First-principles data

We ran DFT-r2SCAN on a Sb–S defect pair (Sb_Ge–S_Ge) in germanium (Ge) (at the measured lattice, charge +1, C3v symmetry, local vibrational mode: the only one, 2-fold degenerate) and found that its harmonic wavenumber is 305 cm-1, its harmonic wavenumber (64-site cell, one k-point) is 305 cm-1 and its harmonic wavenumber (³⁴S in place of ³²S at the defect's S) is 300 cm-1. When the band of the O-H stretch of hydrogen-bonded OH bonded to Hf and Si (one mode per cell) at the reacting site before the step O-HfCl3* + H2S → O-HfCl2(SH)* + HCl (earlier: HfCl4 binds at O-H and loses Cl as HCl) on hydroxylated α-cristobalite SiO2(101) (single silanols, 4.9 OH/nm²) (lateral cell size 1.6 nm²) is calculated with rev-vdW-DF2 (remark: such values missed their lab check in r2SCAN+rVV10), the harmonic wavenumber is 3392 cm-1. When a H–Zr defect pair (H_i–Zr_Al) in sapphire (aluminum oxide) (charge -2, C3 symmetry, local vibrational mode: the highest of 2, an asymmetric Al-H-Zr stretch) is calculated with DFT-r2SCAN (remark: rough, as the stretch pulls hard on its neighbours), the harmonic wavenumber is 2414 cm-1 and the harmonic wavenumber (D in place of the defect's H) is 1717 cm-1. When the band of the twist of SiH2 bonded to two Si (mixed with the rock of SiH3 bonded to Si; wag of SiH2 bonded to two Si; one mode per cell) at the reacting site after the step Si2H6(g) → Si2H5* + H* (at the two atoms of one dimer (bare Si and bare Si)) on otherwise H-covered Si(001)-2×1 (2.4 nm² cell) is calculated with DFT-PBEsol (remark: the product may have lower forms), the harmonic wavenumber is 633 cm-1. When a vacancy–C defect pair (Vac_N–C_Si) in β-silicon nitride (charge +1, Cs symmetry, local vibrational mode: the highest of 2, mainly a stretch of N-C) is calculated with HSE06 at r2SCAN's lattice, the harmonic wavenumber is 1321 cm-1. We ran RPBE at r2SCAN's lattice on Ti on Si's site next to interstitial H in 4H-SiC [P63mc] (4H polytype, charge +1, Cs symmetry, local vibrational mode: the highest of 2, mainly a stretch of C-H) (remark: rough, as the stretch pulls hard on its neighbours) and found that its harmonic wavenumber is 3104 cm-1. We ran rev-vdW-DF2 on the band of the As-H stretch of AsH bonded to three Al (one mode per cell) at the reacting site after the step AsH2C(CH3)3(g) → AsHC(CH3)3* + H* (at two bonded surface atoms (bare Al and bare As)) on clean AlAs(110) (lateral cell size 1.4 nm²) (remark: the product may have lower forms) and found that its harmonic wavenumber is 2091 cm-1. We ran rev-vdW-DF2 on the band of the torsion of OH2 bonded to Al (mixed with the Al-O stretch of OH bonded to Al; bend of OH bonded to Al; one mode per cell) on AlN(0001) with 0.75 ML OH and 0.25 ML H2O on the top-layer Al atoms (lateral cell size 1.0 nm²) (remark: the slab has an unscreened polarization field) and found that its harmonic wavenumber is 750 cm-1. When gaseous VCl2⁻ (quintet, anion of: vanadium dichloride) is calculated with ωB97X-D3(BJ), the harmonic wavenumber (mode 1 of 4 in ascending order) is 34 cm-1, the harmonic wavenumber (mode 2 of 4 in ascending order) is 77 cm-1, the harmonic wavenumber (mode 3 of 4 in ascending order) is 259 cm-1 and the harmonic wavenumber (mode 4 of 4 in ascending order) is 369 cm-1. When C on O's site next to S on O's site in monoclinic HfO2 [P21/c] (charge +1, at a 3-fold site of O, C1 symmetry, local vibrational mode: the only one, shared by the defect's C and S) is calculated with PBEsol at r2SCAN's lattice (remark: its lab check passed, but had no case like this; may lie within the host's longitudinal optical band), the harmonic wavenumber is 861 cm-1. When an O–H defect pair (O_i–H_i) in bixbyite indium(III) oxide (charge +1, C1 symmetry, local vibrational mode: the 3rd highest of 4, a bend or wag of H across its bond to O) is calculated with RPBE at r2SCAN's lattice, the harmonic wavenumber (80-site cell, one k-point) is 1031 cm-1. We ran r2SCAN+rVV10 on the band of the O-H stretch of hydrogen-bonded OH2 bonded to Zr (3 modes per cell) on hydroxylated (-111) face of monoclinic-phase ZrO2 with singly coordinated OH at 2.3 nm⁻², bridging OH at 2.3 nm⁻² and molecular H2O at 2.3 nm⁻² (lateral cell size 1.3 nm²) (remark: such values missed their lab check in r2SCAN+rVV10) and found that its harmonic wavenumber (intensity-weighted mean) is 2912 cm-1 and its harmonic wavenumber with D in place of H is 2123 cm-1. When the band of the symmetric C-H stretch of CH3 bonded to Si (3 modes per cell) at the reacting site after the step Si-H* + SiMe3(NMe2) → Si-SiMe3* + HNMe2 on hydrogen-terminated Si0.5Ge0.5(100) (2×1 reconstruction, one hydrogen atom at each end of every dimer) (lateral cell size 1.2 nm²) is calculated with DFT-PBEsol (remark: one random arrangement of the alloy; the product may have lower forms), the harmonic wavenumber (intensity-weighted mean) is 2942 cm-1.